low-density non-crystalline InGaZnO$_4$ (mass density 5.24 g/cm³), O atom (bonded to 2 In, 1 Ga and 1 Zn; to 2 In and 1 Ga without the defect; 2.85 Å from the defect) at an O vacancy holding one H (charge +1; as H on metal; the missing O was bonded to 2 Ga and 1 Zn; nearest metals Ga at 1.7 Å, Zn at 1.8 Å, Ga at 2.8 Å, Zn at 3.4 Å and Ga at 3.7 Å) | HSE06 on r²SCAN geometries (remark: such values missed their lab check; a learned potential made the glass; the structure isn't a minimum in HSE06; includes a lasting rearrangement of the glass) | C_Q(¹⁷O) -2.62 MHz